{"formula": "monoclinic AcCsGeO4", "sg": "P2_1/m", "xc": "r²SCAN + SOC", "spin-orbit-induced spin splitting in the valence band [meV]": 0.00, "spin-splitting parameter α of the valence band [eV Å]": 0.00, "CB spin splitting [meV]": 0.00, "linear spin-splitting coefficient of the conduction band [eV Å]": 0.00}
{"formula": "rhombohedral RhRu2Y4", "sg": "R-3m", "xc": "r²SCAN", "bulk resistivity times mean free path along the axis where the product is largest [×10⁻¹⁶ Ω m²]": 16.8}
{"formula": "Ti3ZnC", "sg": "Pm-3m", "xc": "r²SCAN", "density of electronic states at εF [per eV per atom]": 0.59}
{"formula": "monoclinic BiO6Sr3", "sg": "P2_1/c", "xc": "r²SCAN", "density of electronic states at εF [per eV per atom]": 0.38}
{"formula": "Fe6AlB2", "sg": "Immm", "xc": "r²SCAN", "spontaneous magnetization [T]": 1.78, "spin polarisation at the Fermi level [%]": -40}
{"formula": "hexagonal NiPtSn2Zn3", "sg": "P6_3/mmc", "xc": "r²SCAN", "EFG Vzz (Ni) [×10²¹ V/m²]": 1.10, "η of the EFG at Ni": 0.00, "magnitude of the Ni quadrupole coupling constant [MHz]": 4.32, "position of the highest-frequency peak in the nickel NQR spectrum [MHz]": 2.16, "EFG Vzz (Sn) [×10²¹ V/m²]": -5.21, "η of the EFG at Sn": 0.00}
{"formula": "tetragonal Ca4S5Sn", "sg": "I4", "xc": "r²SCAN shifted to the HSE06 gap", "static refractive index n(0)": 2.52, "optical permittivity ε_opt": 6.36, "n(589 nm)": 3.03, "long-wavelength birefringence": 0.317, "Δn(589 nm)": 1.208, "threshold energy for direct absorption of 1 per micrometer [eV]": 2.34}
{"formula": "tetragonal AuCaIn5", "sg": "P4/mmm", "xc": "r²SCAN", "elastic constant C11 [GPa]": 87.0, "elastic constant C12 [GPa]": 28.6, "elastic constant C13 [GPa]": 41.4, "elastic constant C33 [GPa]": 77.7, "elastic constant C44 [GPa]": 8.7, "elastic constant C66 [GPa]": 18.7}
{"formula": "orthorhombic CaCsF6Rh", "sg": "Imma", "xc": "r²SCAN", "atomic volume [Å^3/atom]": 18}
{"formula": "rhombohedral B2CeO6Rb2", "sg": "R-3m", "xc": "r²SCAN", "EFG Vzz (Rb) [×10²¹ V/m²]": 4.03, "η of the EFG at Rb": 0.00, "magnitude of the Rb quadrupole coupling constant [MHz]": 13.0, "position of the highest-frequency peak in the rubidium NQR spectrum [MHz]": 6.51, "EFG Vzz (Ce) [×10²¹ V/m²]": 3.37, "η of the EFG at Ce": 0.00}
{"formula": "monoclinic AcAl3CaO7", "sg": "P2_1", "xc": "r²SCAN", "elastic constant C44 [GPa]": 74.9, "elastic constant C55 [GPa]": 46.4, "elastic constant C66 [GPa]": 42.9, "elastic constant C15 [GPa]": -1.0, "elastic constant C25 [GPa]": 5.4, "elastic constant C35 [GPa]": -4.7}
{"formula": "trigonal Fe2O9PdSr3", "sg": "P-3m1", "xc": "HSE", "calculated Eg (one spin channel) [eV]": 2.04}